Calculated properties

Formula	Space group	System	Functional	Remark	Result
Ca₂AgIn intermetallic	-	(100) slab, ≈10-Å-thick layer, film plane {110} in the underlying cubic frame, outermost Ca exchanged for La	AM05	-	work function φ 2.24 eV
gallium antimonide-I	-	gallium-site iridium, sublattice concentration 1/16	PBEsol	doubtful	substitutional energy 1.74 eV
hexagonal W₂TiMoTe₈ (tungsten titanium molybdenum telluride)	P-6m2	neutral vacancy on the tellurium sublattice (site 4 of 4), periodic cell with 36 atoms	r2SCAN+rVV10+SOC	-	electronic DOS in a window of about ±0.4 eV centered on the Fermi energy 0.140 states/eV per atom
delafossite LaCuO2	R-3m	W substituting for La, 1 in 8	PBEsol	doubtful: the moment doesn't fit the electron count, so bands are partly filled on this k-mesh	total magnetic moment per cell 2.874 Bohr magnetons; largest local spin magnetic moment μ_spin 1.440 Bohr magnetons
orthorhombic BiSF	Pnma	neutral vacancy on the fluorine sublattice, relative to the pure elements, supercell of 24 atoms	r2SCAN+D3(BJ)-ATM	-	E_f 4.52 eV
cubic K₂YO₆I	Fm-3m	(110) face, d_slab = 11.6 Å	r2SCAN+D3(BJ)	-	valence band maximum below the vacuum level 5.76 eV
TiAl	P3m1	Ta substituting for Ti (site 1 of 5), 1 in 20	r2SCAN+SOC	-	electronic DOS in a window of about ±0.4 eV centered on the Fermi energy 0.818 states/eV per atom
tetragonal Ti₅In₂Bi intermetallic	I4/mmm	(100) face, d_slab = 10.4 Å	PET-OMat-S (machine-learned potential)	-	specific surface energy 1.14 J m⁻²
tetragonal La₂Nb₂O₅S₂	I4/mmm	neutral vacancy on the niobium sublattice, periodic cell with 33 atoms	optB88-vdW	-	electronic DOS in a window of about ±0.4 eV centered on the Fermi energy 0.095 states/eV per atom
tetragonal Zr₂Si (dizirconium silicide)	I4/mcm	silicon-site cadmium, with 25% cadmium	r2SCAN	-	electronic DOS in a window of about ±0.4 eV centered on the Fermi energy 0.685 states/eV per atom
hexagonal CaZnSi (calcium zinc silicide)	P6₃/mmc	neutral vacancy on the silicon sublattice, relative to the pure elements, supercell of 54 atoms	HSE06	doubtful: it includes the strain energy of another functional's geometry	E_f 2.46 eV
monoclinic Fe₂Ir₂Rh₂Pt₃ intermetallic	Cm	-	PBEsol	not the ground state	magnetic moment per atom 0.68 μB/atom